DFT results

crystal & symmetry & theory & result \\
\hline
GaMgCa & Pmmn, no. 59 & r²SCAN & interband ε2 (0.5 eV) 39; interband ε2 (0.75 eV) 18; interband ε2 (1 eV) 17; interband ε2 (1.25 eV) 29; interband ε2 (1.5 eV) 28; interband ε2 (2 eV) 26 \\
Pt7Ti3 & C2/m, no. 12 & r²SCAN & interband ε2 (3 eV) 30; interband ε2 (5 eV) 8.5 \\
GaTiNi2 & P63/mmc, no. 194 & r²SCAN & interband ε2 (3 eV) 22; interband ε2 (5 eV) 8.8 \\
Ta3Ca2Li2O10 & I4/mmm, no. 139 & r²SCAN & interband ε2 (3 eV) 0.10; interband ε2 (5 eV) 1.8 \\
Zn2Au3Ba3 & Cmcm, no. 63 & r²SCAN & interband ε2 (0.5 eV) 67; interband ε2 (0.75 eV) 46; interband ε2 (1 eV) 34; interband ε2 (1.25 eV) 22; interband ε2 (1.5 eV) 19; interband ε2 (2 eV) 12 \\
Pt2Sc2Si3 & Cmcm, no. 63 & r²SCAN & interband ε2 (3 eV) 15; interband ε2 (5 eV) 10 \\
AuAgPdSc & I-4m2, no. 119 & r²SCAN & interband ε2 (0.5 eV) 14; interband ε2 (0.75 eV) 20; interband ε2 (1 eV) 22; interband ε2 (1.25 eV) 32; interband ε2 (1.5 eV) 24; interband ε2 (2 eV) 16 \\
ZnPtGe & P4/nmm, no. 129 & r²SCAN & interband ε2 (0.5 eV) 95; interband ε2 (0.75 eV) 48; interband ε2 (1 eV) 50; interband ε2 (1.25 eV) 28; interband ε2 (1.5 eV) 19; interband ε2 (2 eV) 15 \\
MgPd6In & P-6m2 & r²SCAN & interband ε2 (3 eV) 9.9; interband ε2 (5 eV) 4.8 \\
YScIn2 & P4/mmm & r²SCAN & interband ε2 (3 eV) 13; interband ε2 (5 eV) 8.1 \\
MnCr3Nb2 & R-3m, no. 166 & r²SCAN & interband ε2 (3 eV) 23; interband ε2 (5 eV) 12 \\
RhNi4Zr & F-43m, no. 216 & r²SCAN & interband ε2 (0.5 eV) 91; interband ε2 (0.75 eV) 91; interband ε2 (1 eV) 65; interband ε2 (1.25 eV) 45; interband ε2 (1.5 eV) 34; interband ε2 (2 eV) 24 \\